Calculated properties

Calculations on TiVGeC (P6_3mc) with r2SCAN meta-GGA yield a bulk modulus of 178 GPa. Calculations on Pd4Si (Cmmm) with r2SCAN meta-GGA (remark: metallic, and in good metals electrons carry most of the heat) yield an electronic thermal conductivity by Wiedemann Franz at 300 K of 100 W/(m K), a bulk over shear modulus of 3.08, a longitudinal sound speed of 5.03 km/s, a transverse sound speed of 2.39 km/s, a mean sound speed of 2.69 km/s, a Debye temperature of 324 K and a minimum lattice thermal conductivity of 0.89 W/(m K). With r2SCAN meta-GGA, we obtain for Y2Mg3Al2 (Cmmm) a formation energy of -0.26 eV per atom. Calculations on Zr3Pd2In (P4/mmm) with r2SCAN meta-GGA yield an interband ε2 (3 eV) of 11 and an interband ε2 (5 eV) of 11.